Q: What does DFT-r2SCAN give for a substitutional N impurity at the O site adjacent to a substitutional Zn impurity at the In site in bixbyite diindium trioxide (No. 206) (charge +4, C1 symmetry, local vibrational mode: the 2nd highest of 4 found about its light atoms, mainly a stretch of O-N) (remark: its lab check passed, but had no case like this; the defect has a further local mode, which wasn't calculated)?
A: The isotope shift of the harmonic wavenumber (¹⁵N in place of ¹⁴N at the defect's N) is -27.4 cm-1 and the isotope shift of the harmonic wavenumber (¹⁸O in place of ¹⁶O at an O 1.25 Å from the defect's N) is -24.3 cm-1.

Task: estimate the DFT-r2SCAN result for Be on Ga's site next to S on O's site in beta-Ga2O3 (C2/m) (charge +1, at a 4-fold site of Ga and a 3-fold site of O, C1 symmetry, local vibrational mode: the only one) (remark: its lab check passed, but had no case like this; may lie within the host's longitudinal optical band).
Answer: isotope shift of the harmonic wavenumber (¹⁸O in place of ¹⁶O at an O 1.60 Å from the defect's Be) -7.3 cm-1

Q: What does DFT-r2SCAN give for a substitutional Si impurity at the Zr site adjacent to a substitutional Si impurity at the Zr site in m-zirconium(IV) oxide (charge 0, C1 symmetry, local vibrational mode: the highest of 3) (remark: its lab check passed, but had no case like this)?
A: The isotope shift of the harmonic wavenumber (³⁰Si in place of ²⁸Si at both of the defect's Si) is -12.8 cm-1.

Task: estimate the DFT-r2SCAN result for a substitutional Si impurity at the Hf site adjacent to a Hf-site vacancy in hafnium zirconate (No. 7) (polar orthorhombic phase, Hf and Zr in alternate (001) planes, charge -4, C1 symmetry, local vibrational mode: the highest of 3, mainly a stretch of O-Si) (remark: its lab check passed, but had no case like this).
Answer: isotope shift of the harmonic wavenumber (³⁰Si in place of ²⁸Si at the defect's Si) -13.4 cm-1 and isotope shift of the harmonic wavenumber (¹⁸O in place of ¹⁶O at an O 1.58 Å from the defect's Si) -33.1 cm-1